Calculated properties

* wurtzite aluminum nitride (P6_3mc, #186), nearest-neighbor Be_Al–Sc_Al pair, charge +1, C1 symmetry, atom: the defect's Be, with 3 N as neighbours: HSE06 at r²SCAN's lattice largest wavenumber from the one-atom partial Hessian (rest of the 72-site supercell frozen, one k-point) 669 cm⁻¹